First-principles data

According to rVV10, ordered Ti2CTe0.5Se0.5 [P-6m2] (remark: doubtful: it includes the strain energy of another functional's geometry) has an energy of formation of -0.86 eV/atom.
At the HSE06+D3 level, C3H9ClSn [P21/m] (remark: doubtful) shows a hole mass (harmonic mean over directions) of 3.525 m_e.
According to PET-OMat-S (machine-learned potential), Rb2PbSn2Se4 [C2/m] has a lowest optical phonon at the zone centre (negative if imaginary) of 26.56 cm⁻¹.
At the r2SCAN+SOC level, YOF [R-3m] (at the lattice parameters of BiOF) shows a theoretical smallest direct gap of 5.131 eV.
According to PET-OMAD-S (machine-learned potential), ScHfBi [P4/nmm] has a volume of 23.4 Å³/atom.
At the r2SCAN-L level, ordered Al0.25In0.75Se [P1] (P1-type order, 50% pairs of dissimilar atoms) (remark: doubtful: it includes the strain energy of another functional's geometry) shows an energy relative to the Cm order of -9.950 meV/atom.
At the PBEsol level, WTi4C5 [R3m] shows a theoretical band gap of 0.00 eV.
At the r²SCAN level, Hf2Zr5C3N4 [R3m] shows a volume of 12.3 Å³/atom.